α-cristobalite SiO2(101) (4.9 F/nm²) with 4.9 HF/nm² added, recoil ejection of HF from the surface, HF with no covalent bonds to the surface and its F 1.21 Å below the highest atom, kicked as a whole along the outward normal with 1.106 eV, 1.63 nm² cell, 0 K, single trajectory by r²SCAN molecular dynamics (remark: may be off, as the trajectory didn't conserve energy well) → atomic-sphere magnetic moment of the HF group at t = 16.3 fs 0.00 μB, atomic-sphere magnetic moment of the HF group at t = 32.8 fs 0.00 μB, atomic-sphere magnetic moment of the HF group at t = 49.3 fs 0.00 μB, atomic-sphere magnetic moment of the HF group at t = 68.8 fs 0.00 μB, atomic-sphere magnetic moment of the HF group at t = 92.8 fs 0.00 μB, atomic-sphere magnetic moment of the HF group at t = 119.8 fs 0.00 μB